DFT results

| formula | space group | system | method | remark | surface energy [J/m2] |
|---|---|---|---|---|---|
| ordered MgSe0.75S0.25 | P-6m2, #187 | (11-28)-oriented surface | r²SCAN+rVV10 | - | 0.8 |
| CuMnS2 | Cm, #8 | (10-1)-oriented surface | r2SCAN | - | 0.6 |
| FePd6Cu | Fm-3m, #225 | (110)-oriented surface | r2SCAN | - | 1.8 |
| RuInSi2P5 | P1, #1 | (010)-oriented surface | r2SCAN | may be polar | 1.1 |
| SmNi2Si2 | I4/mmm, #139 | (112)-oriented surface, no spin | r2SCAN | - | 1.7 |
| PdAlF6 | P-1, #2 | (110)-oriented surface | r2SCAN | - | 0.6 |
| kesterite Cu2BeSnS4 | - | (101)-oriented surface | r2SCAN | - | 0.5 |
| ordered CaCd0.75Zn0.25Hf2O6 | Pm, #6 | (001)-oriented surface | r2SCAN | - | 1.4 |